First-principles data

Formula & Symmetry & System & Method & Electronic DOS in a window of about ±0.4 eV centered on the Fermi energy [states/eV per atom] \\
\hline
intermetallic V3Sn & No. 123 & neutral Sn monovacancy, cell size N_atoms = 32 & GGA-PBEsol & 1.020 \\